Calculated properties

[HSE06 at r²SCAN's lattice] beta-Si3N4 [P63/m], Mg on Si's site next to interstitial H, charge 0, Cs symmetry, local vibrational mode: the highest of 3 found about its light atoms, mainly a stretch of N-H: mode frequency (harmonic) = 3359 cm⁻¹